Within r²SCAN, Sc<sub>6</sub>BiP<sub>4</sub> (Cmcm, orthorhombic) is found to have an unscreened Drude ħω_p of 2.24 eV, an unscreened plasma energy (minimum over polarisation directions) of 1.18 eV, a lowest plasmon excitation energy of 16.74 eV, a solar absorptance of an opaque sample of 58 %, a VLT (10 nm film) of 29 % and a width of the hyperbolic frequency range of 0.00 eV. antiperovskite Fe3RhN (Pm-3m) was studied in r²SCAN, where its unscreened Drude ħω_p equals 3.29 eV, its lowest plasmon excitation energy equals 9.29 eV, its solar absorptance of an opaque sample equals 45 %, its VLT (10 nm film) equals 22 % and its mean interband ε″ (800–2500 nm) equals 36. Within r²SCAN, La3Mg7Cu4 (C2/m) is found to have an unscreened Drude ħω_p of 3.15 eV, an unscreened plasma energy (minimum over polarisation directions) of 2.51 eV, a lowest plasmon excitation energy of 11.38 eV, a −Re(ε)/Im(ε) at a wavelength of 633 nm of 0.77, a solar absorptance of an opaque sample of 31 % and a VLT (10 nm film) of 31 %. Within r2SCAN+rVV10, Ag<sub>5</sub>Te<sub>6</sub> (C2/m, monoclinic) is found to have an unscreened Drude ħω_p of 4.53 eV, an unscreened plasma energy (minimum over polarisation directions) of 4.03 eV, a lowest plasmon excitation energy of 2.98 eV, an energy width of the transparent range above the plasmon of 0.00 eV, a −Re(ε)/Im(ε) at a wavelength of 633 nm of 2.9 and a solar absorptance of an opaque sample of 23 %. Within r²SCAN, ScPd5Ge (P4/mmm) is found to have an unscreened Drude ħω_p of 3.88 eV, an unscreened plasma energy (minimum over polarisation directions) of 3.72 eV, an interband absorption onset energy of 0.46 eV, a solar absorptance of an opaque sample of 44 %, a VLT (10 nm film) of 14 % and a width of the hyperbolic frequency range of 0.00 eV. Sc<sub>3</sub>Zn<sub>2</sub>Ga (P4/mmm, tetragonal) was studied in r²SCAN, where its unscreened Drude ħω_p equals 3.69 eV, its unscreened plasma energy (minimum over polarisation directions) equals 3.57 eV, its lowest plasmon excitation energy equals 13.69 eV, its solar absorptance of an opaque sample equals 47 %, its VLT (10 nm film) equals 24 % and its width of the hyperbolic frequency range equals 0.00 eV. Ca2AuZn3Ge4 (P-4m2) was studied in r²SCAN, where its unscreened Drude ħω_p equals 4.54 eV, its unscreened plasma energy (minimum over polarisation directions) equals 2.58 eV, its lowest plasmon excitation energy equals 14.19 eV, its solar absorptance of an opaque sample equals 40 %, its VLT (10 nm film) equals 24 % and its width of the hyperbolic frequency range equals 0.27 eV. Within r²SCAN, EuYRh<sub>2</sub>B<sub>2</sub>N<sub>2</sub> (P4mm, tetragonal) is found to have an unscreened Drude ħω_p of 3.52 eV, an unscreened plasma energy (minimum over polarisation directions) of 2.28 eV, a lowest plasmon excitation energy of 13.31 eV, a solar absorptance of an opaque sample of 52 %, a VLT (10 nm film) of 35 % and a width of the hyperbolic frequency range of 0.00 eV. Sc5PtZn4 (P4/mmm) was studied in r²SCAN, where its unscreened Drude ħω_p equals 4.37 eV, its unscreened plasma energy (minimum over polarisation directions) equals 3.73 eV, its lowest plasmon excitation energy equals 13.02 eV, its −Re(ε)/Im(ε) at a wavelength of 633 nm equals 0.04, its solar absorptance of an opaque sample equals 47 % and its VLT (10 nm film) equals 33 %. Within r²SCAN, Mn3Co (Cmcm) is found to have an unscreened Drude ħω_p of 2.98 eV, an unscreened plasma energy (minimum over polarisation directions) of 2.40 eV, a lowest plasmon excitation energy of 14.95 eV, a solar absorptance of an opaque sample of 44 %, a VLT (10 nm film) of 17 % and a width of the hyperbolic frequency range of 0.00 eV. Within r²SCAN, Ti<sub>2</sub>NbGe<sub>6</sub> (C222, orthorhombic) is found to have an unscreened Drude ħω_p of 4.18 eV, an unscreened plasma energy (minimum over polarisation directions) of 4.00 eV, a lowest plasmon excitation energy of 18.63 eV, a solar absorptance of an opaque sample of 43 %, a VLT (10 nm film) of 16 % and a width of the hyperbolic frequency range of 0.00 eV. Hf<sub>2</sub>Ni<sub>2</sub>Ir<sub>2</sub>ZnAl (P-4m2, tetragonal) was studied in r²SCAN, where its unscreened Drude ħω_p equals 4.92 eV, its lowest plasmon excitation energy equals 16.17 eV, its solar absorptance of an opaque sample equals 45 %, its VLT (10 nm film) equals 36 %, its width of the hyperbolic frequency range equals 0.00 eV and its mean interband ε″ (800–2500 nm) equals 32. Within r²SCAN, Ta<sub>3</sub>Nb<sub>2</sub>Al (Cmmm, orthorhombic) is found to have an unscreened Drude ħω_p of 4.50 eV, an unscreened plasma energy (minimum over polarisation directions) of 3.88 eV, a lowest plasmon excitation energy of 20.85 eV, a solar absorptance of an opaque sample of 38 %, a VLT (10 nm film) of 17 % and a width of the hyperbolic frequency range of 0.00 eV. Within r²SCAN, Hf2SbAs (P63/mmc) is found to have an unscreened Drude ħω_p of 2.57 eV, an unscreened plasma energy (minimum over polarisation directions) of 2.20 eV, a lowest plasmon excitation energy of 18.71 eV, a solar absorptance of an opaque sample of 48 %, a VLT (10 nm film) of 27 % and a width of the hyperbolic frequency range of 0.00 eV. Ti<sub>2</sub>NbNi (P4/mmm, tetragonal) was studied in r²SCAN, where its unscreened Drude ħω_p equals 5.09 eV, its unscreened plasma energy (minimum over polarisation directions) equals 3.47 eV, its lowest plasmon excitation energy equals 12.36 eV, its −Re(ε)/Im(ε) at a wavelength of 633 nm equals 0.31, its solar absorptance of an opaque sample equals 34 % and its VLT (10 nm film) equals 23 %. Within r²SCAN, TiPtCuAu (I-4m2, tetragonal) is found to have an unscreened Drude ħω_p of 2.17 eV, an unscreened plasma energy (minimum over polarisation directions) of 1.48 eV, a lowest plasmon excitation energy of 21.97 eV, a solar absorptance of an opaque sample of 45 %, a VLT (10 nm film) of 16 % and a width of the hyperbolic frequency range of 0.00 eV. Ca4Pd7Au6 (Im-3m) was studied in r²SCAN, where its unscreened Drude ħω_p equals 4.13 eV, its lowest plasmon excitation energy equals 8.87 eV, its −Re(ε)/Im(ε) at a wavelength of 633 nm equals 0.08, its solar absorptance of an opaque sample equals 43 %, its VLT (10 nm film) equals 32 % and its mean interband ε″ (800–2500 nm) equals 28. Within r²SCAN, Sr<sub>3</sub>Ag<sub>2</sub>Ge<sub>3</sub> (Cmcm, orthorhombic) is found to have an unscreened Drude ħω_p of 2.69 eV, an unscreened plasma energy (minimum over polarisation directions) of 1.56 eV, a lowest plasmon excitation energy of 12.16 eV, a solar absorptance of an opaque sample of 56 %, a VLT (10 nm film) of 28 % and a width of the hyperbolic frequency range of 0.00 eV. MgNi<sub>4</sub>Rh (F-43m, cubic) was studied in r²SCAN, where its unscreened Drude ħω_p equals 4.17 eV, its lowest plasmon excitation energy equals 7.89 eV, its −Re(ε)/Im(ε) at a wavelength of 633 nm equals 0.21, its solar absorptance of an opaque sample equals 34 %, its VLT (10 nm film) equals 20 % and its mean interband ε″ (800–2500 nm) equals 49. Sc<sub>7</sub>Ru<sub>3</sub> (C2/m, monoclinic) was studied in r²SCAN, where its unscreened Drude ħω_p equals 2.31 eV, its unscreened plasma energy (minimum over polarisation directions) equals 2.04 eV, its lowest plasmon excitation energy equals 11.85 eV, its solar absorptance of an opaque sample equals 43 %, its VLT (10 nm film) equals 18 % and its width of the hyperbolic frequency range equals 0.00 eV. Within r²SCAN, LaYNiPt (Amm2, orthorhombic) is found to have an unscreened Drude ħω_p of 4.35 eV, an unscreened plasma energy (minimum over polarisation directions) of 3.52 eV, a lowest plasmon excitation energy of 11.77 eV, a −Re(ε)/Im(ε) at a wavelength of 633 nm of 0.05, a solar absorptance of an opaque sample of 43 % and a VLT (10 nm film) of 27 %. Within r²SCAN, Zr<sub>4</sub>Mn<sub>7</sub>Ge<sub>6</sub> (Im-3m, cubic) is found to have an unscreened Drude ħω_p of 2.34 eV, a lowest plasmon excitation energy of 17.90 eV, a solar absorptance of an opaque sample of 45 %, a VLT (10 nm film) of 28 % and a mean interband ε″ (800–2500 nm) of 38. Within r2SCAN+U, AgCu<sub>3</sub>Mn<sub>4</sub>O<sub>12</sub> (Im-3, cubic) is found to have an unscreened Drude ħω_p of 1.49 eV, a lowest plasmon excitation energy of 0.51 eV, an energy width of the transparent range above the plasmon of 0.00 eV, a solar absorptance of an opaque sample of 70 %, a VLT (10 nm film) of 51 % and a mean interband ε″ (800–2500 nm) of 3.4. Cu7Ag (C2/m) was studied in r²SCAN, where its unscreened Drude ħω_p equals 8.71 eV, its −Re(ε)/Im(ε) at a wavelength of 633 nm equals 1.4, its solar absorptance of an opaque sample equals 19 %, its VLT (10 nm film) equals 41 %, its width of the hyperbolic frequency range equals 0.00 eV and its mean interband ε″ (800–2500 nm) equals 2.2. Within r²SCAN, Sr2MgPtO6 (Fm-3m) is found to have an unscreened Drude ħω_p of 1.99 eV, a lowest plasmon excitation energy of 1.29 eV, an energy width of the transparent range above the plasmon of 0.00 eV, a solar absorptance of an opaque sample of 73 %, a VLT (10 nm film) of 87 % and a mean interband ε″ (800–2500 nm) of 8.4. Ti6Sn2N (Fm-3m) was studied in r²SCAN, where its unscreened Drude ħω_p equals 1.92 eV, its lowest plasmon excitation energy equals 16.48 eV, its solar absorptance of an opaque sample equals 45 %, its VLT (10 nm film) equals 25 % and its mean interband ε″ (800–2500 nm) equals 42. Within r²SCAN, CaLa2InC (P4/mmm) is found to have an unscreened Drude ħω_p of 3.19 eV, an unscreened plasma energy (minimum over polarisation directions) of 3.06 eV, a lowest plasmon excitation energy of 11.52 eV, a solar absorptance of an opaque sample of 52 %, a VLT (10 nm film) of 29 % and a width of the hyperbolic frequency range of 0.00 eV. Within r²SCAN, Nb3Rh4Zn (Pmma) is found to have an unscreened Drude ħω_p of 3.30 eV, a lowest plasmon excitation energy of 11.70 eV, a −Re(ε)/Im(ε) at a wavelength of 633 nm of 0.01, a solar absorptance of an opaque sample of 36 %, a VLT (10 nm film) of 15 % and a width of the hyperbolic frequency range of 0.00 eV. Within r²SCAN, PdCu<sub>5</sub>Al<sub>6</sub> (Cmmm, orthorhombic) is found to have an unscreened Drude ħω_p of 5.42 eV, an unscreened plasma energy (minimum over polarisation directions) of 5.08 eV, a lowest plasmon excitation energy of 16.49 eV, a −Re(ε)/Im(ε) at a wavelength of 633 nm of 0.34, a solar absorptance of an opaque sample of 30 % and a VLT (10 nm film) of 13 %. Within r²SCAN, ordered Hf<sub>0.25</sub>Zr<sub>0.75</sub>Pd (Pm, monoclinic) is found to have an unscreened Drude ħω_p of 2.86 eV, an unscreened plasma energy (minimum over polarisation directions) of 2.65 eV, a lowest plasmon excitation energy of 12.69 eV, a −Re(ε)/Im(ε) at a wavelength of 633 nm of 0.12, a solar absorptance of an opaque sample of 44 % and a VLT (10 nm film) of 27 %. Within r²SCAN, Mg<sub>2</sub>TiSn (P4/mmm, tetragonal) is found to have an unscreened Drude ħω_p of 2.49 eV, a lowest plasmon excitation energy of 13.79 eV, a solar absorptance of an opaque sample of 48 %, a VLT (10 nm film) of 22 % and a mean interband ε″ (800–2500 nm) of 19. Within r²SCAN, HfAgGe (I4/mmm, tetragonal) is found to have an unscreened Drude ħω_p of 4.04 eV, an unscreened plasma energy (minimum over polarisation directions) of 3.41 eV, a lowest plasmon excitation energy of 14.26 eV, a solar absorptance of an opaque sample of 49 %, a VLT (10 nm film) of 27 % and a width of the hyperbolic frequency range of 0.00 eV.